DFT results

Crystal, Case, Method, Result
the transition state for diffusion of N into the Al-terminated NiAl(100) surface, "1.5 N atoms/nm², between its most stable site on the surface and that up to 2.15 Å deep", rev-vdW-DF2, vibrational frequency of N in the fixed host (lower of two modes across the path) 433 cm⁻¹; vibrational frequency of N in the fixed host (higher of two modes across the path) 616 cm⁻¹
subsurface interstitial N under the Ru(10-11) surface, "1.5 N atoms/nm², most stable site 2.15 to 4.3 Å deep", rev-vdW-DF2, vibrational frequency of N in the fixed host (lowest of three modes) 424 cm⁻¹; vibrational frequency of N in the fixed host (middle of three modes) 535 cm⁻¹; vibrational frequency of N in the fixed host (highest of three modes) 535 cm⁻¹